Simulation summary

revPBE0 gives trigonal Cd₆Cs₃Rb₃AsP₅ (P31m) a computed smallest direct gap of 1.542 eV. r2SCAN gives SiPd2 (I4/mmm) (+1.12% shear strain between [100] and [001]) a mean distance to the nearest neighbour of 2.495 Å, a shortest distance from Pd to its first shell of neighbours of 2.495 Å and a longest distance from Pd to its first shell of neighbours of 2.953 Å. HSE06+BSE gives cubic GaPtTiLi (F4̄3m) (on the lattice of LiZrPtGa) a median energy of the optical transitions of 2.622 eV. RPA@r2SCAN gives cubic AuAsF₆ (Fm3̄m) a formation energy of -1.73 eV per atom. SevenNet-0 (machine-learned potential) predicts that trigonal ReSrTeO₆ (P312) (remark: without LO-TO splitting) has a highest zone-center phonon of 674 cm⁻¹. PBEsol gives GdYO4 (Cm) (on the lattice of LuYO4) a largest spin moment on one atom of 6.772 μB. r2SCAN predicts that monoclinic AlAu₃Pd₃Ni (C2/c) has a volume of 15.2 Å³ per atom. SevenNet-l3i5 (machine-learned potential) predicts that B20 CrGe (P213) (-1.5% uniaxial strain along [111]) has a volume of 13.5 Å³ per atom. PET-OMat-S (machine-learned potential) predicts that alpha-Ti (P6₃/mmc) has a lowest optical phonon at the zone centre (negative if imaginary) of 154.5 cm⁻¹. PET-OMat-S (machine-learned potential) gives hexagonal CoRuMo (P6₃/mmc) an elastic constant C44 of 109.0 GPa, a Poisson's ratio (Hill average) of 0.283, a longitudinal speed of sound in a polycrystal of 6.472 km/s, a transverse speed of sound in a polycrystal of 3.560 km/s and an elastic Debye temperature of 499.6 K. SCC-DFTB+LJ (tight binding) predicts that C30H18 (P21/c) (at 6 GPa) has a hole mass (harmonic mean over directions) of 2.266 m_e. PBEsol+DMFT predicts that tetragonal MnZrGe (I4/mmm) (+0.75% uniaxial strain along [001]) has a computed band gap of 0.00 eV. PET-OMat-S (machine-learned potential) predicts that tetragonal Ag₄NiSc₅ (P4/mmm) has a formation energy of -0.32 eV per atom. r2SCAN+rVV10 predicts that monoclinic RuI₃ (C2/m) has a magnetic moment of 0.25 μB per atom. r2SCAN predicts that Cd4SSe3 (Pmm2) has a hole mass (harmonic mean over directions) of 0.280 m_e. PBEsol gives hexagonal Pd₇Ti (P6̄m2) a formation energy of -0.34 eV per atom. r2SCAN gives tetragonal MnTiSe₈ (P422) a density of states within about 0.2 eV of the Fermi level of 0.178 states/eV per atom. HSE06 gives cubic MnCrHf₂ (Fm3̄m) (-3% uniaxial strain along [111]) a density of states within about 0.2 eV of the Fermi level of 0.291 states/eV per atom, a spin polarisation near the Fermi level of -66.16 % and a largest spin moment on one atom of 3.168 μB. PBEsol gives Y2O3 (R-3c) an energy relative to the Ia-3 structure of 50.56 meV/atom. PET-OMat-S+D3(BJ) (machine-learned potential) predicts that orthorhombic C₂Cl₄N₃P (Cmcm) (+0.75% biaxial strain in the (010) plane) has a volume of 19.8 Å³ per atom. r2SCAN gives MnCu4Hg5 (P4/mmm) (-1.2% biaxial strain in the (001) plane) a lattice constant a of 3.102 Å, a lattice constant c of 17.22 Å, a density of 13.15 g/cm³, a mean distance to the nearest neighbour of 2.776 Å, a shortest distance from Hg to its first shell of neighbours of 2.760 Å and a longest distance from Hg to its first shell of neighbours of 3.743 Å. PBEsol+DMFT predicts that bcc Rh has a largest lasting moment of a d shell in the paramagnet of 0.297 μB, a largest instantaneous moment of a d shell of 1.337 μB and a mass enhancement of the quasiparticles of 1.407. r2SCAN gives rhombohedral PtRuSr₈O₁₂ (R3̄) (remark: doubtful) an electron effective mass of 3.75 electron masses. LDA predicts that trigonal Pt₃NbSe₆Te₂ (P3m1) has a density of states within about 0.4 eV of the Fermi level of 0.466 states/eV per atom.